Relaxed structures from a DFT study of aniline adsorbed on bare Si(111), with adatoms and rest atoms (2×2)

They can include metastable forms and reference structures, such as a clean host or a free molecule. Learned potentials proposed many of the starting structures, and made any amorphous part.

A slab (C6H19NSi75), relaxed in r2SCAN+rVV10 with the first 36 atoms held:
101
Lattice="13.3149 0 0 -6.6574 11.531 0 0 0 31" pbc="T T F"
H 2.221 0.004 5
H 8.894 0.004 5.002
H 5.543 1.939 5.002
H 12.199 1.91 5.002
H 2.236 3.848 5.002
H 8.879 3.847 5
H -1.115 5.782 5.002
H 5.541 5.754 5.002
H -4.421 7.691 5.002
H 2.221 7.691 5
H -1.116 9.598 5.002
H 5.543 9.626 5.002
Si 2.219 0 6.497
Si 8.877 0 6.497
Si -1.11 1.922 6.497
Si 5.548 1.922 6.497
Si 2.219 3.844 6.497
Si 8.877 3.844 6.497
Si -1.11 5.766 6.497
Si 5.548 5.766 6.497
Si -4.438 7.687 6.497
Si 2.219 7.687 6.497
Si -1.11 9.609 6.497
Si 5.548 9.609 6.497
Si 0 0 7.282
Si 6.657 0 7.282
Si 3.329 1.922 7.282
Si 9.986 1.922 7.282
Si 0 3.844 7.282
Si 6.657 3.844 7.282
Si -3.329 5.766 7.282
Si 3.329 5.766 7.282
Si 0 7.687 7.282
Si 6.657 7.687 7.282
Si -3.329 9.609 7.282
Si 3.329 9.609 7.282
Si 0.066 0.002 9.626
Si 3.295 1.869 9.623
Si 9.96 1.997 9.636
Si 6.73 3.853 9.63
Si 9.956 5.706 9.613
Si 3.28 5.829 9.636
Si 0.069 7.685 9.613
Si -3.346 9.641 9.61
Si 3.288 9.552 9.629
Si 6.667 0.001 9.664
Si -0.004 3.854 9.682
Si 6.654 7.681 9.667
Si 11.092 0.003 10.07
Si 4.439 3.85 10.069
Si -2.205 7.665 10.069
Si 1.104 1.934 10.516
Si 7.762 1.915 10.515
Si 7.769 5.782 10.526
Si 4.449 7.69 10.519
Si 1.098 9.618 10.522
Si 7.768 9.598 10.479
Si -2.208 11.528 10.471
Si -2.203 3.859 10.551
Si 1.092 5.761 10.55
Si 11.082 0.034 12.345
Si 4.427 3.884 12.342
Si -2.215 7.685 12.294
Si 1.141 1.875 12.935
Si 7.847 2.065 12.923
Si 7.856 5.668 12.93
Si 4.28 7.696 12.929
Si 1.155 9.486 12.924
Si -5.522 9.615 12.866
Si -2.223 11.519 12.853
Si 10.967 3.918 12.97
Si 1.116 5.915 12.971
Si 8.962 0.001 13.442
Si 5.503 2.05 13.439
Si 5.509 5.697 13.448
Si 5.468 9.716 13.448
Si 12.115 1.861 13.483
Si 2.326 3.893 13.482
Si -4.261 7.681 13.468
Si -1.189 9.461 13.455
Si -1.228 5.977 13.595
Si -4.393 11.482 13.726
Si 8.872 3.86 14.039
Si 2.208 7.705 14.04
Si 11.07 0.002 14.743
Si 4.455 3.867 14.742
Si -2.339 7.905 14.93
C -4.204 11.293 15.715
H 1.96 0.67 16.084
H 4.442 0.664 16.068
H 7.291 10.117 16.148
C -2.772 11.264 16.113
C -4.94 10.086 16.169
C -2.843 8.84 16.642
C -4.319 8.978 16.605
C -2.148 10.152 16.572
H -0.28 10.942 16.742
H 8.408 8.121 16.917
H -0.343 9.28 16.919
N -0.841 10.152 17.025
H -2.496 8.244 17.49

A slab (C6H19NSi75), relaxed in r2SCAN+rVV10 with the first 36 atoms held:
101
Lattice="13.3149 0 0 -6.6574 11.531 0 0 0 31" pbc="T T F"
H 2.221 0.004 5
H 8.894 0.004 5.002
H 5.543 1.939 5.002
H 12.199 1.91 5.002
H 2.236 3.848 5.002
H 8.879 3.847 5
H -1.115 5.782 5.002
H 5.541 5.754 5.002
H -4.421 7.691 5.002
H 2.221 7.691 5
H -1.116 9.598 5.002
H 5.543 9.626 5.002
Si 2.219 0 6.497
Si 8.877 0 6.497
Si -1.11 1.922 6.497
Si 5.548 1.922 6.497
Si 2.219 3.844 6.497
Si 8.877 3.844 6.497
Si -1.11 5.766 6.497
Si 5.548 5.766 6.497
Si -4.438 7.687 6.497
Si 2.219 7.687 6.497
Si -1.11 9.609 6.497
Si 5.548 9.609 6.497
Si 0 0 7.282
Si 6.657 0 7.282
Si 3.329 1.922 7.282
Si 9.986 1.922 7.282
Si 0 3.844 7.282
Si 6.657 3.844 7.282
Si -3.329 5.766 7.282
Si 3.329 5.766 7.282
Si 0 7.687 7.282
Si 6.657 7.687 7.282
Si -3.329 9.609 7.282
Si 3.329 9.609 7.282
Si 3.298 1.858 9.631
Si 9.954 1.987 9.628
Si 6.731 3.849 9.63
Si 9.956 5.712 9.616
Si 3.291 5.827 9.628
Si 0.064 7.688 9.616
Si 3.29 9.549 9.63
Si -3.364 9.674 9.612
Si -6.584 11.528 9.631
Si 6.657 0 9.671
Si 0.002 3.845 9.67
Si 6.661 7.689 9.67
Si -2.224 7.698 10.046
Si 11.096 0.001 10.066
Si 4.439 3.845 10.066
Si 1.104 1.935 10.519
Si 7.761 1.91 10.516
Si -2.204 3.848 10.518
Si 1.1 5.757 10.52
Si 7.767 5.782 10.519
Si 4.455 7.688 10.515
Si 1.096 9.619 10.519
Si 7.767 9.594 10.525
Si -2.203 11.525 10.526
Si 11.104 0.003 12.339
Si 4.441 3.842 12.339
Si -2.216 7.69 12.275
Si 1.185 1.8 12.928
Si 7.84 2.04 12.924
Si 10.965 3.859 12.92
Si 7.852 5.654 12.924
Si 1.167 5.888 12.922
Si 4.304 7.687 12.921
Si 1.169 9.483 12.925
Si -5.461 9.719 12.935
Si -2.353 11.513 12.936
Si 5.506 5.672 13.448
Si -1.185 5.899 13.446
Si 5.505 9.701 13.45
Si 2.327 11.523 13.448
Si 12.154 1.838 13.451
Si 5.495 2.006 13.45
Si 2.325 3.849 13.452
Si -4.278 7.681 13.477
Si -1.181 9.469 13.479
Si 2.222 -0.001 14.037
Si 8.883 3.844 14.02
Si 2.223 7.686 14.019
Si 4.445 3.842 14.733
Si 4.44 11.527 14.732
Si -2.198 7.644 14.756
H 11.704 2.674 16.826
H 0.87 2.795 16.786
C 0.28 3.702 16.848
H 1.992 5.007 16.844
N -1.999 7.232 16.804
C -1.11 3.633 16.87
H 10.362 4.74 16.871
C -1.87 4.795 16.914
C 0.912 4.94 16.883
C -1.221 6.021 16.946
C 0.164 6.11 16.93
H 0.659 7.074 16.898
H -2.933 7.131 17.193
H -1.549 8.028 17.249

A slab (C6H19NSi75), relaxed in r2SCAN+rVV10 with the first 36 atoms held:
101
Lattice="13.3149 0 0 -6.6574 11.531 0 0 0 31" pbc="T T F"
H 2.221 0.004 5
H 8.894 0.004 5.002
H 5.543 1.939 5.002
H 12.199 1.91 5.002
H 2.236 3.848 5.002
H 8.879 3.847 5
H -1.115 5.782 5.002
H 5.541 5.754 5.002
H -4.421 7.691 5.002
H 2.221 7.691 5
H -1.116 9.598 5.002
H 5.543 9.626 5.002
Si 2.219 0 6.497
Si 8.877 0 6.497
Si -1.11 1.922 6.497
Si 5.548 1.922 6.497
Si 2.219 3.844 6.497
Si 8.877 3.844 6.497
Si -1.11 5.766 6.497
Si 5.548 5.766 6.497
Si -4.438 7.687 6.497
Si 2.219 7.687 6.497
Si -1.11 9.609 6.497
Si 5.548 9.609 6.497
Si 0 0 7.282
Si 6.657 0 7.282
Si 3.329 1.922 7.282
Si 9.986 1.922 7.282
Si 0 3.844 7.282
Si 6.657 3.844 7.282
Si -3.329 5.766 7.282
Si 3.329 5.766 7.282
Si 0 7.687 7.282
Si 6.657 7.687 7.282
Si -3.329 9.609 7.282
Si 3.329 9.609 7.282
Si 0.074 0.01 9.63
Si 3.296 1.865 9.617
Si 9.948 1.984 9.629
Si 6.721 3.844 9.617
Si 9.95 5.706 9.627
Si 3.297 5.821 9.617
Si 0.073 7.685 9.63
Si 3.295 9.548 9.627
Si -3.357 9.678 9.63
Si 6.656 0.005 9.669
Si 0.005 3.845 9.67
Si 6.658 7.688 9.666
Si 11.097 0.001 10.064
Si 4.436 3.841 10.064
Si -2.219 7.689 10.066
Si 4.454 0.011 10.529
Si 1.111 1.941 10.529
Si 7.756 1.914 10.52
Si -2.2 3.845 10.514
Si 1.109 5.751 10.522
Si 7.758 5.777 10.512
Si 4.452 7.685 10.512
Si 1.101 9.626 10.514
Si 7.761 9.599 10.507
Si 11.1 0.02 12.338
Si 4.439 3.846 12.302
Si -2.206 7.7 12.34
Si 4.305 0.027 12.94
Si 1.2 1.82 12.941
Si 7.822 2.051 12.926
Si 10.961 3.851 12.919
Si 7.825 5.643 12.911
Si 1.195 5.877 12.929
Si 4.303 7.677 12.91
Si 1.183 9.496 12.918
Si -5.474 9.737 12.91
Si 8.982 0.012 13.448
Si -1.152 5.863 13.449
Si -4.333 7.684 13.43
Si 5.492 9.7 13.425
Si 12.166 1.839 13.453
Si 5.477 2.066 13.489
Si 2.382 3.853 13.492
Si 5.48 5.649 13.451
Si -1.162 9.534 13.453
Si 8.881 3.849 14.015
Si 2.223 7.694 14.016
Si -4.439 11.529 14.033
Si 11.096 0.007 14.732
Si -2.213 7.692 14.733
Si 4.481 3.905 14.794
H 7.706 8.032 16.202
H 6.195 8.836 16.236
N 6.733 8.015 16.465
H 7.936 5.671 16.679
C 6.111 6.838 16.688
C 6.859 5.641 16.794
H 4.128 7.702 16.779
C 4.707 6.788 16.852
C 6.223 4.445 17.003
H 6.809 3.535 17.053
C 4.807 4.372 17.06
C 4.077 5.589 17.061
H 2.999 5.565 17.16
H 4.331 3.461 17.407
